Simulation summary

EV93 predicts that Mo on the Nb site (MoNb) in Ca₂LaNbO₆ in Pc (1 of 4 replaced) has a total spin magnetic moment of the cell of 0.994 μ_B and a largest single-site spin moment (m_max) of 0.800 μ_B. r2SCAN predicts that a neutral vacancy on the Al sublattice (VAl) (site 1 of 2) in Ga₃Al₄N₇ in C2/m (42 atoms/cell) (remark: doubtful: the moment doesn't fit the electron count, so bands are partly filled on this k-mesh) has a total spin magnetic moment of the cell of 2.846 μ_B and a largest single-site spin moment (m_max) of 0.257 μ_B. r2SCAN+D3(BJ)-ATM predicts that Cl on the O site (ClO) (6-fold site) in BaLa₂PdO₅ in P4/mbm (1 of 20 replaced) has a total spin magnetic moment of the cell of 1 μ_B and a largest single-site spin moment (m_max) of 0.639 μ_B. r2SCAN-L gives Ru on the Ge site (RuGe) (6-fold site) in Ge₃N₄ in I4₁/amd (1 of 12 replaced) a total spin magnetic moment of the cell of 1.999 μ_B and a largest single-site spin moment (m_max) of 1.433 μ_B. r2SCAN gives a neutral Al-on-As antisite defect (AlAs) in Al₃AsSb₂ in P6₃mc (48 atoms/cell) (remark: doubtful: the moment doesn't fit the electron count, so bands are partly filled on this k-mesh) a total spin magnetic moment of the cell of 1.778 μ_B and a largest single-site spin moment (m_max) of 0.307 μ_B. r2SCAN gives F on the O site (FO) (5-fold site) in Sr₂CrNbO₆ in C2/m (1 of 18 replaced) (remark: not the ground state) a total spin magnetic moment of the cell of 8 μ_B and a largest single-site spin moment (m_max) of 2.403 μ_B. r2SCAN gives Fe on the Co site (FeCo) in L12 TiCo₃ (1 of 24 replaced) (remark: doubtful: the k-mesh, or the interpolation on it, may be too coarse) a total spin magnetic moment of the cell of 24.12 μ_B. mBEEF predicts that Cd substituting for Cu (site 2 of 2) in KCu2NbSe4 in Pm (1 in 8) has a total spin magnetic moment of the cell of 1 μ_B and a largest single-site spin moment (m_max) of 0.630 μ_B. PBEsol predicts that a neutral vacancy on the O sublattice (VO) (site 1 of 3) in FeTeO₃F in P2₁/c (48 atoms/cell) (remark: not the ground state) has a total spin magnetic moment of the cell of 38 μ_B and a largest single-site spin moment (m_max) of 3.871 μ_B. r2SCAN gives a neutral vacancy on the Li sublattice (VLi) in Li₂SrSiO₄ in I-42m (32 atoms/cell) a total spin magnetic moment of the cell of 1 μ_B and a largest single-site spin moment (m_max) of 0.109 μ_B. MS1 gives Au on the Be site (AuBe) (site 1 of 2) in MgBe₂Te₃ in Cc (1 of 12 replaced) a total spin magnetic moment of the cell of 0.914 μ_B and a largest single-site spin moment (m_max) of 0.148 μ_B. mBJ predicts that Co substituting for Cu in CaCu2O2 in I41/amd (25% Co) has a total spin magnetic moment of the cell of 2 μ_B and a largest single-site spin moment (m_max) of 1.958 μ_B. r2SCAN predicts that a neutral K-on-Ca antisite defect (KCa) in K₂CaSnO₄ in P2/m (32 atoms/cell) has a total spin magnetic moment of the cell of 1 μ_B and a largest single-site spin moment (m_max) of 0.175 μ_B. r2SCAN+rVV10 gives As on the O site (AsO) (site 3 of 3) in InMoO₄F in C2/m (1 of 16 replaced) a total spin magnetic moment of the cell of 1 μ_B and a largest single-site spin moment (m_max) of 0.409 μ_B. r2SCAN predicts that As on the S site (AsS) in RaSrS₂ in R-3m (1 of 14 replaced) has a total spin magnetic moment of the cell of 0.995 μ_B and a largest single-site spin moment (m_max) of 0.340 μ_B. HSE06 gives Mo on the Cu site (MoCu) in CuBC₄N₄ in P-43m (1 of 4 replaced) a total spin magnetic moment of the cell of 1 μ_B and a largest single-site spin moment (m_max) of 0.358 μ_B.